Computed values

[r2SCAN meta-GGA] Cr2VO4(AsO4) (space group Amm2): net spin moment = 0.00 μB per atom
[r2SCAN+U] RaMn2ThO6 (space group P4/mmm): calculated energy band gap = 0.00 eV
[r2SCAN meta-GGA] EuSc3O5 (space group Cmcm): highest magnetic moment on any atom = 6.62 μ_B, saturation magnetization = 0.00 T, absolute spin polarisation at the Fermi level = 0.0 %, energy by which FM order is favored over the best competing order = -2 meV per magnetic atom
[r2SCAN meta-GGA] BaHfN2 (space group P4/nmm): D_calc = 7.97 g cm⁻³, ΔE vs. competing phases = -129 meV per atom, cohesive energy (E_coh) = 6.07 eV atom⁻¹
[r2SCAN+U] CsW2Cl7 (space group P42/mmc): D_calc = 4.68 g cm⁻³
[r2SCAN meta-GGA] PdF2 (palladium(II) fluoride) (space group Cmmm): net spin moment = 0.00 μB per atom
[a learned potential, quasi-harmonic to first order, on a structure that the potential relaxed and DFT didn't] Ca4FeO5 (space group R-3m): thermal expansion coefficient along the c axis at 300 K from a machine-learned potential = 14.3 10⁻⁶/K
[r2SCAN meta-GGA] Hf5C4 (space group P-3m1), NM calculation: D_calc = 12.54 g cm⁻³, cohesive energy (E_coh) = 7.90 eV atom⁻¹, density of states at the Fermi level = 0.30 per eV per atom
[r2SCAN meta-GGA] NaAu2 (space group P63/mmc): compression modulus = 80 GPa
[r2SCAN+U+rVV10] CsCrBr3 (space group C2/c): D_calc = 4.47 g cm⁻³, ΔE vs. competing phases = -35 meV per atom
[r2SCAN+rVV10] Rb2CuInCl6 (space group Cmcm): formation energy from the elements = -1.66 eV atom⁻¹
[r2SCAN+U] Mg2Mn3O8 (space group R-3m): calculated minimum vertical gap between the valence and conduction bands = 2.72 eV
[r2SCAN meta-GGA] TlCo2SbO6 (space group Cmcm): D_calc = 6.09 g cm⁻³, ΔE vs. competing phases = 36 meV per atom, cohesive energy (E_coh) = 4.44 eV atom⁻¹
[r2SCAN+U] FeBr3 (ferric bromide) (space group R-3): D_calc = 4.18 g cm⁻³, ΔE vs. competing phases = -32 meV per atom [lab value: density = 4.5 g/cm³ (hexagonal)]
[DFT-LDA] BiCuOTe (bismuth copper oxytelluride) (space group P4/nmm), compare: mixture: LDA equilibrium volume = 18.49 Å³/atom, E_f (LDA) = -0.662 eV atom⁻¹
[r2SCAN meta-GGA] GdYN2 (space group R-3m): G = 121 GPa, modulus of elasticity = 292 GPa
[DFT (PBE)] Gd3Zr2B10 (space group P6/mmm): G = 173 GPa, modulus of elasticity = 395 GPa
[DFT (PBE)] LuYO3 (space group R-3): formation energy from the elements = -3.50 eV atom⁻¹
[r2SCAN+U] VO2 (vanadium dioxide) (space group I4/m): calculated energy band gap = 1.00 eV [lab value: VO2 (phase not stated): band gap = 0.6 eV (insulating phase)]
[r2SCAN meta-GGA] UNi2P2 (space group I4/mmm): D_calc = 9.66 g cm⁻³, ΔE vs. competing phases = 59 meV per atom, cohesive energy (E_coh) = 5.20 eV atom⁻¹, density of states at the Fermi level = 0.48 per eV per atom
[HSE06 hybrid DFT] ordered Hf0.5Zr0.5OS (space group R-3m): calculated minimum vertical gap between the valence and conduction bands = 2.57 eV
[r2SCAN+rVV10] IrSBr5 (space group Cc): atomic volume = 30.3 Å³/atom
[r2SCAN meta-GGA] Li4MnOCl4 (space group P3m1): atomic volume = 15.9 Å³/atom
[HSE06 hybrid DFT] δ-tantalum mononitride: net spin moment = 0.00 μB per atom
[r2SCAN meta-GGA] V5SnB2 (space group I4/mcm): D_calc = 6.60 g cm⁻³, cohesive energy (E_coh) = 5.30 eV atom⁻¹, density of states at the Fermi level = 0.55 per eV per atom
[a learned potential] AsHBr2 (space group Cmc21): energy of the lowest competing structure found in a search relative to this crystal (both relaxed with a machine-learning potential, not DFT) = -14 meV per atom
[r2SCAN+U+rVV10] Pb2Mn3O8 (space group C2/m): atomic volume = 13.0 Å³/atom
[r2SCAN meta-GGA] Y12Ru2Cu2Ag3 (space group Immm): formation energy from the elements = -0.20 eV atom⁻¹
[r2SCAN meta-GGA] marcasite-type nickel diselenide: calculated minimum vertical gap between the valence and conduction bands = 0.54 eV
[r2SCAN meta-GGA] SrAs2S4 (space group P1): atomic volume = 27.4 Å³/atom
[r2SCAN+rVV10] CsMgAlSe3 (space group Cmcm): calculated minimum vertical gap between the valence and conduction bands = 2.83 eV
[r2SCAN meta-GGA] Zr2MnOs (space group Fm-3m): net spin moment = 0.64 μB per atom